compound, space group, case, method, remark, result
tetragonal Al2SbAs, "P-4m2, #115", "Cl_Sb defect, alloy with ordered site occupancies", DD-RSH-CAM, "spin-orbit coupling matters here, and is left out", transition level above valence band (+2/0) 0.61 eV; transition level below conduction band (+2/0) 0.81 eV
amorphous In-Ga oxide (In:Ga = 3:1), -, "O atom (bonded to 1 In and 2 Ga; 3.20 Å from the defect) at interstitial H (charge +1; as a hydroxyl; nearest metals In at 2.6 Å, In at 2.6 Å, In at 2.6 Å, In at 2.8 Å and In at 3.2 Å)", HSE06 on r²SCAN geometries, such values missed their lab check; a learned potential made the glass; includes a lasting rearrangement of the glass, quadrupole coupling C_Q of ¹⁷O 5.45 MHz
gas-phase dissociative ionization e⁻ + Co(acac)(CO) → Co(CO)⁺ + acac + 2 e⁻, -, acac: acetylacetonato, r²SCAN-D4//ωB97X-D3(BJ), not checked against measurements, thermochemical threshold energy at 0 K 11.88 eV
rutile GeO2, P42/mnm, interstitial Cu, r²SCAN with HSE06 band edges, a lower state may be missing, highest stable charge 3 e; lowest stable charge 0.00 e
parallel-plate capacitor of wurtzite-type AlN(0001) with both Al(111) plates grounded, -, "8 cation planes thick, fcc Al strained to fit the film, abrupt single-domain model, polarized from bottom to top, with one N vacancy in the layer of cation plane 6 from the bottom, one per 58 Å², neutral cell, planes counted from the interface that the polarization points away from", r²SCAN+rVV10, not checked against measurements; an electrode reconstructed, defect-induced band shift relative to the Fermi level in cation plane 1 -0.23 eV; defect-induced band shift relative to the Fermi level in cation plane 2 -0.46 eV; defect-induced band shift relative to the Fermi level in cation plane 3 -0.69 eV; defect-induced band shift relative to the Fermi level in cation plane 4 -0.93 eV; defect-induced band shift relative to the Fermi level in cation plane 5 -1.16 eV; defect-induced band shift relative to the Fermi level in cation plane 6 -1.29 eV
M-phase (P21/c) Hf0.5Zr0.5O2 (001) film with 6 layers of metal ions and vacuum on both sides, -, "Hf and Zr in alternate planes, 2×1 cell, bare, doped with 1 Ce for Hf per 53 Å² cell, dopants in the outermost cation layer at the face with the lower vacuum level before doping", PBEsol on r²SCAN+rVV10 geometries, the same calculation in r2SCAN+rVV10 missed its lab check, segregation energy from the film's middle (negative if favorable) -0.966 eV per Ce
bare Ru(0001), -, "surface Ru atom (bonded to 9 Ru, and to Ni of the adsorbate; level with the adsorbate-free surface's top heavy atom; one of 2 alike) beside intact adsorbed NiCp2, coverage 0.99 per nm²", r²SCAN+rVV10, "partly dissociated, with a bond stretched by over 18%", shortest bond length Ru-Ru 2.56 Å; longest bond length Ru-Ru 2.92 Å; bond length Ru-Ni (to the adsorbate) 2.35 Å
"hydroxylated β-Ga2O3(010), with 5.8 terminal OH and 5.8 bridging OH per nm²", -, "O atom (in HO2; bonded to O, and to Ga of the surface; accepting an H bond from O) of the adsorbed product of the step OH* + H2O2 → OOH* + H2O, coverage 0.73 per nm²", r²SCAN on r²SCAN+rVV10 geometries, "the product may have lower forms; less sure, as electrons probably drifted into a level that the hole pulls down", "Bader charge of O (with the core hole, counting its charge) -0.32 e; adsorbate's gain of Bader electrons with the core hole (which overstates the charge transfer) 0.36"